Computed values

| crystal | symmetry | theory | ρ [g/cm3] | decomposition energy ΔEd (compound minus competing phases) [meV atom⁻¹] |
|---|---|---|---|---|
| Bi2Mn13Ga4Si2O28 | C2/m | r2SCAN+U | 5.38 | 66 |